First-principles data

Formula	Symmetry	Method	Remark	Result
Ba3Pt2ScO9	P-3m1	r2SCAN	-	ρ × λ (worst axis) 44.5 ×10⁻¹⁶ Ω m²; transport spin polarisation -99 %
Sr2LaSnSe5	Cmc21	r²SCAN+rVV10	-	shortest Sn–Se distance 2.59 Å; shortest La–Se distance 2.92 Å; shortest Sr–Se distance 3.18 Å
Na2ZnInF8	P2/m	HSE06	-	theoretical band gap Eg 1.84 eV
C2H10Cl2N2O	P2_1/c	HSE06	-	theoretical Eg^dir 6.95 eV; theoretical electronic band gap Eg with SOC included 6.94 eV
rhombohedral alite (Ca3SiO5)	-	r2SCAN	-	electron band mass 0.53 m_0
SrPdAuSn2	P4/nmm	r2SCAN	-	electronic density of states N(EF) with SO coupling 0.45 per eV per atom
C16H14O10	P-1	HSE06	-	theoretical band gap Eg 3.34 eV
Ti2AsSe2	R-3m	r²SCAN+rVV10	-	reflectance trough wavelength 600 nm; reflectivity at the dip wavelength 35 %
Ho4CoCd	F-43m	r2SCAN	4f levels left out	theoretical band gap Eg 0.00 eV
KIO4	I4_1/a	r2SCAN	-	electric field gradient Vzz at K -0.25 ×10²¹ V/m²; (Vxx − Vyy)/Vzz at the K site 0.00; magnitude of the K quadrupole coupling constant 0.361 MHz; highest K NQR frequency 0.180 MHz; electric field gradient Vzz at I 0.64 ×10²¹ V/m²; (Vxx − Vyy)/Vzz at the I site 0.00
ordered W0.75Mo0.25SeS	P-6m2	r²SCAN+rVV10	-	average volume per atom 19.3 Å^3/atom
LiSr2CuN2	P4_2/mnm	r²SCAN with spin–orbit coupling	-	magnitude of the valence-band spin splitting 0.00 meV; valence-band spin-splitting strength αv 0.00 eV Å; energy separation of the spin-split conduction bands 0.00 meV; spin-splitting coefficient α for conduction electrons 0.00 eV Å
TlZnPO4	P21	r2SCAN	-	Tl 6s PDOS per atom integrated over occupied states 1.9; occupied Tl 6s band centre relative to the VBM -2.43 eV; Tl 6p PDOS per atom integrated over occupied states 0.5; occupied Tl 6p band centre relative to the VBM -3.17 eV; Zn 3d PDOS per atom integrated over occupied states 9.9; occupied Zn 3d band centre relative to the VBM -4.15 eV
CrP3O9	C2/c	r²SCAN+U	-	∂Eg/∂p 54.5 meV/GPa; theoretical change in band gap per unit volumetric strain -3.95 eV; theoretical dE_g^dir/d ln V -3.93 eV; normalized volume derivative of the magnetic moment, (V/M)(dM/dV) 0.01; bulk modulus B 72.4 GPa
Ca2MgPt4Al3	P-4m2	r2SCAN	metallic, and in good metals electrons carry most of the heat	K/μ 3.60; speed of sound (longitudinal) 4.17 km s⁻¹; shear-wave speed cs 1.87 km s⁻¹; average acoustic velocity 2.11 km s⁻¹; ΘD 237 K; minimum lattice thermal conductivity 0.62 W/(m K)
CaCm2S4	I-42d	r2SCAN	-	heat of formation -2.30 eV per atom
V3Zn3C	Fd-3m	r2SCAN	-	V 3d PDOS per atom integrated over occupied states 4.0; occupied V 3d band centre relative to EF -1.98 eV; Zn 3d PDOS per atom integrated over occupied states 9.9; occupied Zn 3d band centre relative to EF -7.70 eV; C 2p PDOS per atom integrated over occupied states 3.4; occupied C 2p band centre relative to EF -4.24 eV
Na3Ca2USe6	C2/m	r²SCAN+rVV10	-	unsigned on-site spin magnetic moment (U, w/ SOC) 1.22 μB
Cd2ZnS3	Imm2	r2SCAN	-	bulk modulus 66 GPa
Y5RuIr4	P4/mmm	r2SCAN	-	bulk modulus B 134 GPa
Cs2CuNbSe4	Fddd	r²SCAN+rVV10	-	occupied Se 4p band centre relative to the VBM -2.15 eV
Rb3Hg2F7	I4/mmm	r2SCAN	-	effective mass of electrons in the (001) plane 0.49 m_0; electron m* (∥ c) 0.76 m_0
KGdF4	Pnma	r2SCAN	-	heat of formation -3.98 eV per atom
La5IrAg2	Pbam	r2SCAN	-	⟨V_Bader⟩(La) 27.1 Å³; ⟨V_Bader⟩(Ir) 36.1 Å³; ⟨V_Bader⟩(Ag) 35.3 Å³